DFT results

Formula & Space group & System & measured & Method & Result \\
\hline
diamond cubic silicon & - & - & a = 5.43 Å (face-centred cubic), density 2329 kg/m³ (diamond cubic, 298 K) & DFT-PBEsol & length of lattice vector a 5.440 angstrom; density ρ 2.317 g/cc; average nearest-neighbor distance ⟨dNN⟩ 2.356 angstrom; mean bond length at the Si site for 4-fold coordination 2.356 angstrom \\
Ga3As2Bi & #1 & germanium at the gallium position (Ge_Ga) (site 5 of 6), 1 out of 12 & - & DFT-PBE & length of lattice vector a 4.251 angstrom; b 7.392 angstrom; cell parameter along the c axis 11.21 angstrom; mean dopant-site bond length (CN = 4) 2.669 angstrom; per-atom volume change ΔV/V0 1.048 % \\
TiMoAl10 & #148 & - & - & DFT-PBE & length of lattice vector a 4.996 angstrom; cell parameter along the c axis 26.48 angstrom \\
KNaTa2O6 & #123 & - & - & DFT-PBE & length of lattice vector a 4.005 angstrom; cell parameter along the c axis 8.006 angstrom \\